DFT results

unsupported 8-cation-layer (011) slab cleaved from ferroelectric o-ZrO₂ (Pca21), c-axis polarization, 1 NH₃ added to each side of the slab, in-plane cell area 38 Å² | one-shot HSE06 on r2SCAN+rVV10 orbitals and geometries (remark: not checked against measurements; it may have no barrier to the lower form; sensitive to the arrangement of H; only metastable; the k-mesh can miss a band edge) | ionisation energy (polarization's positive face) 4.46 eV | ionisation energy (polarization's negative face) 6.40 eV | electron affinity (polarization's positive face) 1.39 eV | electron affinity (polarization's negative face) 3.33 eV | calculated band gap (counting any surface states) 3.1 eV
a free-standing (-111) film of 5 cation layers cut from monoclinic (P21/c) HfO2, with 6 H2O taken up on each face per 44 Å² cell | one-shot HSE06 on r2SCAN+rVV10 orbitals and geometries (remark: this method missed its lab check; some molecules are loosely bound and turn easily; sensitive to the arrangement of H; the k-mesh can miss a band edge) | ionisation energy (from the bulk band edge, mean of both faces) 6.46 eV
unsupported (001) nanosheet comprising 6 cationic layers of antipolar Pbca-Hf₀.₅Zr₀.₅O₂, (hkl) in the 10.0 × 5.2 × 5.1 Å cell setting, Hf/Zr ordered in alternate planes, in-plane ε_xx = ε_yy = -3%, no adsorbates | r2SCAN+rVV10 (remark: the same calculation in HSE06 missed its lab check; the k-mesh can miss a band edge) | ionisation energy (from the bulk band edge, mean of both faces) 7.19 eV